DFT results

r2SCAN gives Fe9Ge (space group No. 12) (under 5 GPa pressure) a total magnetic moment per atom of 2.3 μ_B/atom. HSE06 gives Hf3Ga5 (space group No. 47) (remark: without LO-TO splitting) an ω_max(Γ) of 217 1/cm. HSE06 gives HfCo3B (space group No. 221) a compression modulus of 245 GPa. r2SCAN predicts that Zn2PbGeP4 (space group No. 82) has a density of 5.084 g/cm³, a ⟨dNN⟩ of 2.386 Å, a lattice parameter a of 5.587 Å, a unit-cell parameter c of 11.19 Å, an average distance from Ge to its 4 nearest neighbors of 2.348 Å and an average distance from Pb to its 4 nearest neighbors of 2.595 Å.